Calculated properties

Task: estimate the PET-OMAD-S (machine-learned potential) result for In5Ga2SbAs6 (R3m).
Answer: C44 22.59 GPa

Q: What does r2SCAN give for MgZn2SSe2 (P3m1)?
A: The cell volume per atom is 23 Å^3/atom.

Task: estimate the HSE06@PBE result for Al4PAs3 (Pmm2) (under biaxial strain of +1.5% in the (001) plane).
Answer: calculated band gap 2.0 eV

Q: What does PET-OMat-S (machine-learned potential) give for famatinite-type Ga3AlAs4 (under biaxial strain of +1.5% in the (100) plane, other dimensions fixed)?
A: The softest optical mode frequency at q = 0 (negative if unstable) is 79.91 cm-1.

Task: estimate the PET-OMat-S (machine-learned potential) result for TiPt2NiSi4 (Pm).
Answer: softest optical mode frequency at q = 0 (negative if unstable) 83.11 cm-1

Task: estimate the rev-vdW-DF2 result for AlBAs2 (C2/m).
Answer: mean distance between the As site and its first-shell neighbors 2.131 Å

Task: estimate the PBE result for zincblende SnGe.
Answer: lattice constant a 6.206 Å, density 5.318 g/cc and mean NN distance 2.687 Å

Task: estimate the optB88-vdW result for a sheet of HfSn2S5Se (+1.5% biaxial strain in its plane) (remark: doubtful).
Answer: electron affinity χ 6.1 eV

Q: What does rev-vdW-DF2 give for As2IrCoO6 (P4mm)?
A: The cell volume per atom is 12 Å^3/atom.

Task: estimate the r2SCAN result for LiFeP (P4/nmm) (+3% strain applied along the [001] axis).
Answer: cell volume per atom 13 Å^3/atom

Task: estimate the PBEsol result for Ag2V3S6Te (P-62m) (+1.2% strain applied along the [1-100] axis).
Answer: density of states within about 0.4 eV of the Fermi energy 0.438 states/eV per atom, energy difference ΔE with respect to the unstrained lattice 1.069 meV/atom and uniaxial stress (tension positive) 1.714 GPa

Task: estimate the RPBE result for CoPd (R-3m) (-1.5% strain applied along the [0001] axis).
Answer: magnetic moment 1.1 μ_B/atom
Measurements on unstrained CoPd (phase not stated) find a saturation moment per atom of 1.16 μB.

Task: estimate the Stillinger-Weber (force field) result for gallium mononitride (under biaxial strain of +3% in the (11-20) plane).
Answer: energy difference ΔE with respect to the unstrained lattice 24.41 meV/atom and average in-plane normal stress (+ tensile, − compressive) 11.11 GPa

Task: estimate the LDA (VWN) result for EuCo2Si2 (I4/mmm) (under biaxial strain of -1% in the (001) plane) (remark: doubtful).
Answer: density of states within about 0.2 eV of the Fermi energy 0.879 states/eV per atom and spin polarization around the Fermi energy 44.09 %

Q: What does LDA give for ScGaAl2N4 (P-42m) (+2.25% shear strain between [001] and [100])?
A: The calculated lowest direct band-gap energy E_dir is 3.478 eV.

Q: What does PBE give for Sr2BiNbO6 (P4/mmm)?
A: The lattice constant a is 4.278 Å, the cell length c is 8.511 Å, the density is 6.109 g/cc and the mean NN distance is 2.246 Å.

Task: estimate the PBE+D3 result for cubic tripotassium antimonide (P = 2 GPa) (remark: doubtful).
Answer: direction-averaged hole mass m_h (harmonic mean) 0.942 m0

Q: What does PBE give for BaCaTi2O6 (P4/mmm) (with the lattice vectors of BaSrTi2O6)?
A: The mean NN distance is 2.156 Å and the average Ca-site bond length (12 nearest neighbors) is 2.798 Å.

Q: What does PBEsol give for NbWAl10 (R-3) (-1% uniaxial strain along [0001])?
A: The calculated band gap is 0.0 eV.

Task: estimate the PBE result for NbMo2 (P-3m1) (sheared by +4.5% between the [1-100] and [0001] axes).
Answer: mean NN distance 2.746 Å, minimum first-shell coordination distance d_min of Mo 2.742 Å and maximum first-shell bond length around molybdenum 2.818 Å

Task: estimate the PBEsol result for carborundum (Amm2) (under biaxial strain of +2% in the (001) plane).
Answer: lattice constant a 3.149 Å, unit-cell edge length b 6.412 Å, cell length c 8.853 Å, density 2.980 g/cc, mean NN distance 1.804 Å and minimum first-shell coordination distance d_min of C 1.654 Å
Experiment gives unstrained SiC (moissanite (hexagonal), P63mc) a density of 3.2 g/cm³.

Task: estimate the PBE result for BeZnSeTe (P3m1) (under biaxial strain of -1.5% in the (0001) plane).
Answer: calculated band gap 1.4 eV

Task: estimate the GW (G₀W₀@PBE) result for scandium(III) oxide (R3m).
Answer: calculated lowest direct band-gap energy E_dir 5.475 eV
As measured, Sc2O3 (bixbyite, Ia-3) has a band gap of 6.3 eV.

Q: What does HSE06 give for GaB2N2P (Amm2)?
A: The calculated lowest direct band-gap energy E_dir is 1.680 eV.